TM run on RhNiCu6 (P4/mmm), Ag substituting for Cu (next to 8 Cu and 4 Rh), 1 in 24 (remark: doubtful: it includes the strain energy of another functional's geometry) finished: ΔE_sub = 0.69 eV
HSE06 run on BiKSeTe (R3m, no. 160), (112̄0) facet, thickness t = 6.6 Å finished: ionization energy = 4.78 eV